Formula	Symmetry	Case	Theory	Remark	Electron effective mass m* [m₀]	experiment
HgGeSe2	Pmn21, orthorhombic	-	DFT (PBE)	doubtful: it relaxed to a cell whose proportions differ from the given one's by over 8%	0.34	-
Ag2Ta8O21	C2/m	-	DFT (PBEsol)	-	1.54	-
zirconium dioxide (ZrO2)	P21/c, monoclinic	lattice fixed to that of TiO2	SCAN	doubtful	0.95	-
SnZrSi2O8	I-4m2, tetragonal	-	DFT (PBEsol)	-	0.43	-
nickel carbonate (NiCO3)	R-3c, rhombohedral	-	LAK	-	3.68	-
RbCaI3	Pnma, orthorhombic	-	DFT (PBEsol)	-	0.73	-
rutile zinc fluoride	P42/mnm, tetragonal	+3% [001] uniaxial strain, lateral dimensions fixed	DFT (PBEsol)	-	0.42	-
CdSn3O4	P4mm	-	r2SCAN+rVV10	-	0.92	-
La2PbTiO6	R-3	-	DFT (PBE)	doubtful	1.08	-
Na2TaNbO6	Fm-3m, cubic	uniaxial [110] strain of +1%	DFT (PBEsol)	doubtful	0.39	-
InGaAl2O6	R3, rhombohedral	uniaxial [0001] strain of -2.4%	DFT (PBEsol)	-	0.31	-
ordered CdS0.5Se0.5	Cm, monoclinic	strained +3% in shear between [100] and [010]	DFT (PBE)	-	0.08	-
cubic cesium thallium trichloride	Fm-3m, cubic	-	DFT-LDA	-	0.21	-
Sn2BiTaO6	Pmm2, orthorhombic	-	r2SCAN meta-GGA	-	0.63	-
ordered In0.5Ga0.5N	P3m1, trigonal	-	r2SCAN meta-GGA	-	0.08	-
La2BiF2Cl	P4mm, tetragonal	-	r2SCAN meta-GGA	-	0.27	-
AlB5N3P3	Amm2, orthorhombic	-	r2SCAN+rVV10	-	0.26	-
ordered Mg0.25Zn0.75O	Cc, monoclinic	(001) biaxial strain, ε∥ = -3%, ε⊥ = 0	DFT-LDA	-	0.24	-
ordered In0.25Ga0.75Se	Cm, monoclinic	-	optB88-vdW	-	0.10	-
AgAuS	Cmcm	-	DFT-LDA	doubtful: the gap is so narrow that the bands may be inverted	0.06	-
high quartz (silica)	-	(0001) biaxial strain, ε∥ = -2.4%, ε⊥ = 0	DFT (PBE)	-	0.54	SiO2 (amorphous): electron mass = 0.5 m_e (film, tunnelling effective mass, thermally grown thin oxide, Fowler-Nordheim tunnelling)
TiSiC2	P63mc, hexagonal	-	r2SCAN meta-GGA	-	0.41	-
Ca3In2As4	Pnnm	-1.5% biaxial strain in the (010) plane	DFT (PBEsol)	doubtful: the gap is so narrow that the bands may be inverted	0.05	-
NaTlO	P63mc, hexagonal	-	DFT-LDA	-	0.25	-
Sc2GaAl2P5	Imm2, orthorhombic	-	DFT-LDA	-	0.82	-
ordered Mg0.2Zn0.8O	C2/m, monoclinic	uniaxial [001] strain of +0.75%	r2SCAN meta-GGA	-	0.24	-
rubidium bromide (RbBr)	Fm-3m, cubic	lattice fixed to that of KBr	GLLB-SC	-	0.40	-
Fe2Se3O9	P63/m, hexagonal	-	r2SCAN meta-GGA	not the ground state	1.87	-
CdZnSSe	P3m1, trigonal	+3.6% [0001] uniaxial strain, lateral dimensions fixed	DFT-LDA	doubtful: the gap is so narrow that the bands may be inverted	0.06	-
K2SbNbO6	Fm-3m, cubic	-	DFT (PBEsol)	-	0.35	-
Cs4HfSnCl12	R-3m	-	DFT (PBEsol)	-	0.92	-
Na3ScF2Cl4	I4/mmm, tetragonal	lattice fixed to that of Na3ScF2Br4	DFT (PBE)	doubtful	4.89	-